Calculated properties

| crystal | case | theory | remark | free energy of activation ΔG_act (25 °C, max. rise from reactants or any prior minimum) [kJ/mol] | log10 of the per-bond transition state theory rate in s⁻¹ at 25 °C with 1 M preformed etchant complex |
|---|---|---|---|---|---|
| oxidation of the Si–Ge bond in Si(GeH₃)₃-GeH₃ (a cluster model of SiGe) by aqueous H₂O₂ in the presence of F⁻ | stepwise oxidation by 1 molar preassociated etchant with 3 added explicit waters | PBE0-D3(BJ)/SMD//B3LYP-D4 | this method missed its lab check; ωB97M-V's barriers for Ge and SiGe are far above those from measured etch rates | 107.6 | -6.1 |